DFT results

Compound	System	Theory	Shortest Co-Cu distance [Å]	Bader charge of the Co solute [e]	Expansion normal to the boundary, relative to the clean one [Å]	Magnetic moment of the Co solute [μB]
Co at the interface of a Σ13 (431)[1̄11] symmetric tilt bicrystal of fcc Cu	on Cu sites, solute coverage 1.02 atoms/nm²	DFT (r2SCAN)	2.44	0.25	0.00	1.93